Computed values

InTaS2 (P6_3/mmc, hexagonal), r2SCAN lattice parameters and atomic positions by r2SCAN + SOC (remark: without dispersion, so weakly bound layers or chains may lie too far apart) -> resistivity–mean free path product for transport along a, constant-λ approximation 17.7 ×10⁻¹⁶ Ω m², product of bulk resistivity and electron mean free path for current along c, with constant mean free path 46.4 ×10⁻¹⁶ Ω m², ρ×λ figure of merit (constant mean free path, from the isotropic average of the conductivity tensor) 22.3 ×10⁻¹⁶ Ω m²
Ca2Pt2Ge (C2/c), r2SCAN structure, axes b < c < a by DFT-PBEsol -> ρ×λ figure of merit (constant mean free path, from the isotropic average of the conductivity tensor) 19.4 ×10⁻¹⁶ Ω m²
Be4B (P4/nmm), r2SCAN structure by DFT-HSE06 -> resistivity–mean free path product for transport along a, constant-λ approximation 11.5 ×10⁻¹⁶ Ω m², product of bulk resistivity and electron mean free path for current along c, with constant mean free path 27.0 ×10⁻¹⁶ Ω m², ρ×λ figure of merit (constant mean free path, from the isotropic average of the conductivity tensor) 14.2 ×10⁻¹⁶ Ω m²
ThCr2Si2-type YIr2Si2 by RPBE (remark: not checked against measurements) -> resistivity–mean free path product for transport along a, constant-λ approximation 21.2 ×10⁻¹⁶ Ω m², product of bulk resistivity and electron mean free path for current along c, with constant mean free path 12.0 ×10⁻¹⁶ Ω m², orientation-averaged ρ₀λ figure of merit in the constant-mean-free-path approximation 16.9 ×10⁻¹⁶ Ω m²